formula	space group	system	theory	remark	ionization energy [eV]
In2GaNSb2	P3m1	(11-20) surface, 6.2 Å film	HSE	doubtful: this k-mesh is coarse for a metal	4.99
tetragonal SnCdK2S4(001) surface	I-42m	10.1 Å thick film	r2SCAN+D3(BJ)	-	6.07
CsO2Cl	Cmcm	(100) surface, 6.5 Å film	PBEsol+D3	-	4.27
tetragonal BiFeO4(110) surface	I41md	9.7 Å thick film	HSE	-	6.57
In3GaP2Sb2	R3m	(11-20) surface, 8.6 Å film	GGA-PBEsol	-	4.90
monoclinic NiS6F2	C2/m	two-dimensional crystal, 1-layer slab	HSE	not the ground state	6.34
NiSiSe	-	(100) thin film, thickness t ≈ 8 Å	HSE	-	4.92
MgCd3S3Se	P3m1	(11-20) surface, 8.3 Å film	HSE	-	6.63